{"compound": "AgNiCu2", "space_group": "P4mm", "method": "RPBE", "average electron speed at the Fermi level [10⁵ m/s]": 5.212}
{"compound": "L11 NiCu", "method": "GGA-PBEsol", "average electron speed at the Fermi level [10⁵ m/s]": 3.524}